DFT results

PbPdPt<sub>2</sub>O<sub>6</sub> (#65) was studied in GAM, where its bulk elastic modulus equals 146 GPa.

NiGa<sub>2</sub>S<sub>4</sub> (nickel gallium sulfide) (#82) was studied in r²SCAN (remark: doubtful: the run may have ended in a false, metastable or unconverged electronic or spin state), where its N(E) within ~0.2 eV of E<sub>F</sub> equals 0.431 states/eV per atom and its near-E<sub>F</sub> spin polarization equals -100 %.

Within r²SCAN, CaMg2PAs (P3m1) is found to have a hole effective mass m<sub>h</sub>* harmonically averaged over directions of 0.351 m_0.

MgPdTe (#216) was studied in GGA-PBEsol, where its lowest zone-centre optic mode frequency (negative when imaginary) equals 118.1 cm-1.

MgLaAgIn (#216) was studied in GGA-PBEsol, where its atomic volume equals 24.0 Å³ per atom.

Within r²SCAN, Cs2ZnTiTe4 (I-42m) is found to have a computed energy band gap of 1.51 eV.

Sn<sub>4</sub>ZrS<sub>9</sub>Te (#156) was studied in DFT-LDA, where its atomic volume equals 22.4 Å³ per atom.

CdSnGeO<sub>4</sub> (#26) was studied in MACE-MPA-0 (machine-learned potential) (remark: doubtful: it relaxed to a cell whose proportions differ from the given one's by over 8%), where its atomic volume equals 13.7 Å³ per atom.

Within DFT-LDA, half-Heusler HfPtGe (#216) (+3.6% strain applied along the [001] axis) is found to have an atomic volume of 18.7 Å³ per atom.

LiZn<sub>2</sub>AlO<sub>4</sub> (#121) was studied in AM05, where its atomic volume equals 11.0 Å³ per atom.

Within GGA-PBEsol, ScLaPt<sub>2</sub>Al<sub>2</sub> (#164) (under 8 GPa) is found to have a N(E) within ~0.2 eV of E<sub>F</sub> of 0.561 states/eV per atom.

Within OFR2, LaRh2GaGe (I4mm) is found to have a formation energy from the elements of -0.90 eV per atom.

LaCoSi3 (I4mm) was studied in DFT-LDA, where its atomic volume equals 16.2 Å³ per atom.

Within PET-OMAD-S (machine-learned potential), atokite (Pd<sub>3</sub>Sn) (biaxial ε<sub>∥</sub> = +1.5%, (111) plane) (remark: without LO-TO splitting) is found to have a highest phonon wavenumber at q = 0 (without LO–TO splitting) of 199 cm-1.

Within HSE, GaO (P63mc) (remark: doubtful: it includes the strain energy of another functional's geometry) is found to have a formation energy from the elements of -0.95 eV per atom.

Within r²SCAN, MgLi<sub>2</sub>SiTe<sub>4</sub> (#121) (-1% strain applied along the [100] axis) (remark: without LO-TO splitting) is found to have a highest phonon wavenumber at q = 0 (without LO–TO splitting) of 383 cm-1.

Within HSE, alpha-tin (biaxial ε<sub>∥</sub> = -0.5%, (110) plane) is found to have a N(E) within ~0.2 eV of E<sub>F</sub> of 0.010 states/eV per atom, an elastic strain energy of 0.514 meV per atom and a mean in-plane stress σ<sub>∥</sub> (positive = tensile) of -0.475 GPa.

Within r²SCAN, MgCdZnO3 (P3m1) is found to have a formation energy from the elements of -1.87 eV per atom.

Within GGA-PBEsol, LuTa<sub>2</sub>Ge<sub>2</sub> (#139) is found to have a formation energy from the elements of -0.50 eV per atom.

MoWAl (#63) was studied in PET-OMat-S (machine-learned potential), where its bulk elastic modulus equals 199 GPa.

In experiments on HgS (red, P3121), the formation enthalpy is -13.9 kcal/mol (298 K). Within mBEEF, HgS (mercuric sulfide) (#136) is found to have a formation energy from the elements of -0.14 eV per atom.

ordered PbSi<sub>0.25</sub>Ge<sub>0.75</sub> (#156) (biaxial ε<sub>∥</sub> = -1.5%, (10-10) plane) was studied in r²SCAN, where its lowest zone-centre optic mode frequency (negative when imaginary) equals 22.93 cm-1.

Within HSE, YPtPdIn (#216) (remark: without LO-TO splitting) is found to have a highest phonon wavenumber at q = 0 (without LO–TO splitting) of 176 cm-1.

Within HISS, NaAuZn<sub>2</sub>Sn (#107) is found to have a N(E) within ~0.2 eV of E<sub>F</sub> of 0.374 states/eV per atom.

La<sub>3</sub>Al<sub>2</sub> (#71) (in the La<sub>3</sub>In<sub>2</sub> lattice) was studied in GGA-PBEsol (remark: without LO-TO splitting), where its highest phonon wavenumber at q = 0 (without LO–TO splitting) equals 264 cm-1.

Within r²SCAN, Ni<sub>2</sub>AgCuIn<sub>2</sub> (#156) (biaxial ε<sub>∥</sub> = -1%, (11-20) plane) is found to have a lattice constant a of 4.334 Å, a c-axis length of 5.449 Å, a D<sub>calc</sub> of 9.617 g cm⁻³, a mean NN distance of 2.594 Å, a minimum first-shell distance around Cu of 2.543 Å and a first-shell Cu bond distance (max.) of 3.213 Å.

Mg3S2Se (Immm) was studied in GGA-PBEsol (remark: without LO-TO splitting), where its highest phonon wavenumber at q = 0 (without LO–TO splitting) equals 281 cm-1.

Within GGA-PBEsol, Sr2CaTe3 (P-3m1) is found to have an atomic volume of 34.5 Å³ per atom.

InB<sub>4</sub>P<sub>4</sub>Sb (#82) was studied in GGA-PBEsol, where its m<sub>e</sub>* equals 0.36 m_0.

Na<sub>2</sub>PbSb<sub>2</sub> (#72) was studied in r²SCAN, where its D<sub>calc</sub> equals 4.737 g cm⁻³, its mean NN distance equals 3.001 Å, its lattice constant a equals 7.831 Å, its b-axis length equals 11.97 Å, its c-axis length equals 7.430 Å and its mean distance between the sodium site and the 8 closest atoms equals 3.547 Å.

Within HSE, ordered Cd<sub>0.8</sub>Hg<sub>0.2</sub>Se (#160) (under 4 GPa) is found to have a lattice constant a of 4.254 Å, a c-axis length of 52.03 Å, a D<sub>calc</sub> of 6.385 g cm⁻³, a mean NN distance of 2.602 Å, a minimum first-shell distance around Cd of 2.600 Å and a first-shell Cd bond distance (max.) of 2.604 Å.

Rb3InH6 (Fm-3m) (on the lattice of Rb3RhH6) was studied in GGA-PBEsol, where its computed energy band gap equals 1.98 eV.